Computed values

compound; symmetry; system; theory; remark; result
hexagonal ZnTiO3; -; Al_Zn; r2SCAN with HSE06 band edges; further charges may be stable; PL FWHM (300 K, hole capture, initial charge 0) 0.58 eV
monoclinic SrNb2O6; -; Mn_Nb, 4e (0.01, 0.53, 0.14); r2SCAN with HSE06 band edges; -; PL band width W(300 K) for electron capture by the 0 state 0.66 eV
Sr2CuO2Br; R-3m; Ce on Sr's site; r2SCAN with HSE06 band edges; -; PL band width W(300 K) for electron capture by the +2 state 0.50 eV
ordered Hg0.25Cd0.75Cl2; R-3m; S_Cl, 18h site at (0.16, 0.84, 0.58); r2SCAN+rVV10 with HSE06 band edges; -; PL band width W(300 K) for electron capture by the 0 state 0.46 eV
BiZn2VO6; P-1; Sn_Bi; r2SCAN with HSE06 band edges; further charges may be stable; PL FWHM (300 K, hole capture, initial charge -1) 0.54 eV
trirutile Li2GeF6; -; S_F, crystallographic position 8j, x/a = 0.31, y/b = 0.31, z/c = 0.35; r2SCAN with HSE06 band edges; further charges may be stable; PL FWHM (300 K, hole capture, initial charge -1) 0.77 eV
SbPS4; P-1; interstitial S; r2SCAN+rVV10 with HSE06 band edges; -; PL FWHM (300 K, hole capture, initial charge -2) 0.45 eV
MgS; R3m; Mg_i; r2SCAN with HSE06 band edges; further charges may be stable; PL FWHM (300 K, hole capture, initial charge +1) 0.57 eV
CaV2O6; C2/m; Si on V's site; r2SCAN with HSE06 band edges; further charges may be stable; PL band width W(300 K) for electron capture by the 0 state 0.69 eV
ZnMo2O7; P2_1; F_O, site at 0.25 0.79 0.41, multiplicity 2, Wyckoff letter a; r2SCAN with HSE06 band edges; -; PL FWHM (300 K, hole capture, initial charge 0) 0.64 eV
Ba2Bi2O5; P21/c; N on O's site, site 2a at 0 0 0; r2SCAN with HSE06 band edges; further charges may be stable; PL band width W(300 K) for electron capture by the 0 state 0.50 eV
cubic perovskite KMgF3; -; F_i; r2SCAN with HSE06 band edges; -; PL band width W(300 K) for electron capture by the 0 state 1.06 eV
diamond cubic Si; Fd-3m; Er on Si's site; r2SCAN with HSE06 band edges; -; PL FWHM (300 K, hole capture, initial charge -1) 0.27 eV
zincite (ZnO); -; P_O; r2SCAN with HSE06 band edges; -; PL FWHM (300 K, hole capture, initial charge -1) 0.41 eV
beta-GaN; -; Vac_Ga; r2SCAN with HSE06 band edges; -; PL band width W(300 K) for electron capture by the 0 state 0.41 eV
KLaS2; R-3m; Mg_La; r2SCAN+rVV10 with HSE06 band edges; -; PL band width W(300 K) for electron capture by the 0 state 0.56 eV
Sr2ScGaS5; Cmc2_1; Sr_Sc; r2SCAN with HSE06 band edges; further charges may be stable; PL band width W(300 K) for electron capture by the 0 state 0.42 eV
CaMgSe2; R-3m; Pr on Ca's site; r2SCAN with HSE06 band edges; further charges may be stable; PL FWHM (300 K, hole capture, initial charge 0) 0.33 eV
alpha-Bi2Ti4O11; -; Ti_Bi; r2SCAN with HSE06 band edges; further charges may be stable; PL FWHM (300 K, hole capture, initial charge 0) 0.62 eV
La3AgSiSe7; P6_3; Zr_La; r2SCAN with HSE06 band edges; -; PL FWHM (300 K, hole capture, initial charge 0) 0.33 eV
karrooite (MgTi2O5); Cmcm; Ni on Mg's site; r2SCAN with HSE06 band edges; further charges may be stable; PL band width W(300 K) for electron capture by the +1 state 0.58 eV
MgO; Fm-3m; interstitial O; r2SCAN with HSE06 band edges; further charges may be stable; PL FWHM (300 K, hole capture, initial charge -2) 0.86 eV
GaPSeS3; P1; Mg_Ga; r2SCAN with HSE06 band edges; further charges may be stable; PL band width W(300 K) for electron capture by the 0 state 0.39 eV
BaLa2Sc2O7; P4_2/mnm; Vac_O, crystallographic position 8j, x/a = 0.3, y/b = 0.3, z/c = 0.29; r2SCAN with HSE06 band edges; further charges may be stable; PL FWHM (300 K, hole capture, initial charge +1) 0.56 eV